Computed values

Calculations on Ni2In-type calcium hydride in P6_3/mmc, hexagonal (starting from the Cmcm structure) with SevenNet-l3i5 (machine-learned potential) yield a formation energy from the elements of -0.49 eV atom⁻¹. When CaH2 (orthorhombic, Pnma) is measured, the formation enthalpy is -46.6 kcal/mol. With WC, we obtain for Ba6O8Zr in Fm-3m, cubic a formation energy from the elements of -2.96 eV atom⁻¹. With LAK, we obtain for As5GaIn4 in I-4, tetragonal (remark: doubtful: it includes the strain energy of another functional's geometry) a formation energy from the elements of -0.44 eV atom⁻¹. Calculations on Al2Ga6P5Sb3 in R3m, rhombohedral with r2SCAN yield a formation energy from the elements of -0.34 eV atom⁻¹. Calculations on F6InMo in Fm-3m, cubic with PBEsol yield a formation energy from the elements of -2.30 eV atom⁻¹. Calculations on Ti2Co3Zn in R-3m with SevenNet-l3i5 (machine-learned potential) yield a formation energy from the elements of -0.28 eV atom⁻¹. Calculations on AgCa2Cl6Li in R3, rhombohedral with HSE06 yield a formation energy from the elements of -2.02 eV atom⁻¹. With vdW-DF2, we obtain for NaBa4Ta3O12 in Im-3m (remark: doubtful: it includes the strain energy of another functional's geometry) a formation energy from the elements of -3.26 eV atom⁻¹. With LAK, we obtain for AuGaSTe in Cc, monoclinic (remark: doubtful: it includes the strain energy of another functional's geometry) a formation energy from the elements of -0.49 eV atom⁻¹. With LDA, we obtain for FeMoV6 in P4/mmm, tetragonal (remark: doubtful: it includes the strain energy of another functional's geometry) a formation energy from the elements of -0.11 eV atom⁻¹. With PBEsol, we obtain for ScNiO3 in R-3c (remark: doubtful) a formation energy from the elements of -2.13 eV atom⁻¹. With SCAN, we obtain for HgSeSnTe in P3m1, trigonal (remark: doubtful: it includes the strain energy of another functional's geometry) a formation energy from the elements of -0.13 eV atom⁻¹. Calculations on AuKS2 in Cmcm, orthorhombic with PBEsol yield a formation energy from the elements of -0.57 eV atom⁻¹. Calculations on Al6Co2NiRh3 in Pm, monoclinic with OFR2 (remark: doubtful: it includes the strain energy of another functional's geometry) yield a formation energy from the elements of -0.82 eV atom⁻¹. With HSE06, we obtain for Ni5Ag2Sn in I4/mmm a formation energy from the elements of 0.10 eV atom⁻¹. Calculations on dimanganese phosphide in I4/mcm, tetragonal with PBEsol yield a formation energy from the elements of -0.38 eV atom⁻¹.